First-principles data

Sr3CaS2O2 (space group Cmmm) by r2SCAN+D3(BJ)-ATM (remark: doubtful: the cell and its end members may not have kept one structure) => excess enthalpy over a mechanical mixture of Cmmm Sr3CaO4 and Cmmm Sr3CaS4 288.9 meV/atom